Crystal & Space group & Case & Method & Remark & Result \\
\hline
diamond cubic elemental silicon & Fd-3m, cubic & substitutional O dopant, charge -1, C2v symmetry, atom: the defect's O, with 2 Si as neighbours & DFT-r2SCAN & - & bond angle Si-O-Si 154 degrees \\
(001) surface of brookite (Pbca) TiO2 & - & long axis a, with water at a chemical potential of -1.5 eV from a free molecule's energy at 0 K, lowest termination found & r2SCAN+rVV10 & not checked against measurements & water coverage 2.0 H2O per nm² \\
H loss from cyclo[CH(O)CH$_2$CH$_2$CHCHCH]* to the surface, giving cyclo[CCH(O)CH$_2$CH$_2$CHCH]* + H*, on Ru(10-11) & - & - & optB88-vdW//rev-vdW-DF2 & not checked against measurements & reaction energy (each species adsorbed separately) -0.18 eV \\
layered hexagonal phase of Al$_{0.67}$Sc$_{0.33}$N with an yttrium cation fraction of 8.33%, constrained to stay flat & - & epitaxially strained to the (0001) plane of the wurtzite phase at -1% biaxial strain, single Al$_{28}$Sc$_{16}$Y$_4$N$_{48}$ SQS & r2SCAN+rVV10 & not checked against measurements & lattice constant a 3.293 Å; lattice constant c 4.621 Å \\
Heusler MgNi$_2$In & - & - & DFT-PBEsol & not checked against measurements & electron-phonon coupling constant λ 0.242; transport electron-phonon coupling constant λ_tr 0.263; logarithmic average phonon energy ω_log 12.0 meV \\
gaseous Ir(CO)3 & - & name: tricarbonyliridium & binary-encounter-Bethe (BEB) theory on Hartree-Fock orbitals with an ωB97M-V threshold & not checked against measurements; Hartree-Fock's electronic state may differ from DFT's & peak total electron-impact ionization cross section 13.1 Å²; electron energy at the peak of the ionization cross section 88 eV \\
4H-carborundum & - & B substitutional on Si, 4H structure, h site of the Si sublattice, defect charge -1, 1 × 10^20 defects per cm³, scattering by free carriers omitted, mean over directions & HSE06 (partly with r2SCAN force constants) + T-matrix and Boltzmann transport & the same calculation in r2SCAN missed its lab check on dopants that give free carriers & lattice thermal conductivity at 300 K (with only the defect's mass change) 403 W/(m K) \\
a-Ga-Zn-O (cation ratio Ga:Zn = 1:5) & - & O atom (bonded to 4 Zn; 3.84 Å from the defect) at an O vacancy (charge +2; the missing O was bonded to 4 Zn; nearest metals Zn at 2.1 Å, Zn at 2.3 Å, Zn at 2.3 Å, Zn at 2.4 Å and Zn at 2.9 Å) & HSE06 on r2SCAN geometries & such values missed their lab check; a learned potential made the glass & quadrupole coupling C_Q of ¹⁷O 1.74 MHz \\
Nb$_2$Se & C2/m, monoclinic & r2SCAN-optimized geometry with lattice parameters b < c < a & DFT-HSE06 & - & mean Fermi velocity 3.64 ×10⁵ m/s \\
amorphous In2O3 & - & O atom (neighbours In at 2.01 Å (which has 5 O), In at 2.06 Å (5 O), In at 2.12 Å (6 O); 2.94 Å from the defect) at an O vacancy (charge +2; the missing O was bonded to 4 In; nearest metals In at 2.5 Å, In at 2.6 Å, In at 2.6 Å, In at 2.8 Å and In at 3.3 Å) & DFT-r2SCAN & such values missed their lab check; a learned potential made the glass; the sign means little, as η is near 1 & quadrupole coupling C_Q of ¹⁷O -4.67 MHz; field-gradient asymmetry η 0.97 \\
free-standing (001) slab of nonpolar orthorhombic (Pbcn) ZrO$_2$ with 6 cation layers & - & 1 adsorbed H$_2$O per face per 28 Å² surface unit cell, indices based on a 5.0 × 5.6 × 5.2 Å unit cell & r2SCAN+rVV10 & this method missed its lab check; the Pbcn crystal isn't quite a minimum; it may have no barrier to the lower form; only metastable & surface energy (mean of both faces, relative to the crystal and free H2O at 0 K) 0.89 J/m2 \\
gas-phase dissociation SiH(NHtBu)⁺ → SiH⁺ + NHtBu & - & - & ωB97M-V//ωB97X-D3(BJ) & not checked against measurements & dissociation energy at 0 K 4.14 eV \\
gaseous tfac & - & name: the neutral radical of the trifluoroacetylacetonato ligand & r2SCAN-D4//ωB97X-D3(BJ) & not checked against measurements & vertical ionization energy 9.72 eV; adiabatic ionization energy (the cation is rearranged) 8.96 eV; vertical electron affinity 3.13 eV; anion vertical detachment energy 3.66 eV \\
aqueous conversion of [Ni(C6H15NO3)(H2O)2]²⁺ (octahedral, triplet, ligand bound by 3 alcohol OH and 1 amine N, protonated at coordinated alcohol O ×3) to [Ni(C6H15NO3)(H2O)4]²⁺ (octahedral, triplet, ligand bound by 1 alcohol OH and 1 amine N, protonated at alcohol O ×2 and coordinated alcohol O) & - & balanced by liquid water; ligand, in any protonation state: triethanolamine & ωB97M-V/SMD//B3LYP-D4 with 12 explicit outer waters and a learned potential's vibrations & not checked against measurements; unsure by about 10 kJ/mol & standard Gibbs energy change at 25 °C 43.0 kJ/mol \\
the gas-phase dissociation HNiPr2 → (CH3)2CHNHC(CH3)2 + H & - & parent molecule: diisopropylamine & PBE0-D3(BJ)//ωB97X-D3(BJ) & not checked against measurements & bond dissociation energy at 0 K 3.57 eV \\
adsorbate-free amorphous Al$_2$O$_3$ & - & reaction SiMe3(NMe2) → SiMe3* + NMe2* (dissociative adsorption), calculated in a cell of 1.11 square nanometers & r2SCAN+rVV10 & one patch of a glass that a learned potential made; charges from the smooth valence density & total Bader charge of the atoms that came from the gas (at the transition state) 0.02 e; total Bader charge of the atoms that came from the gas (with the products adsorbed) 0.04 e \\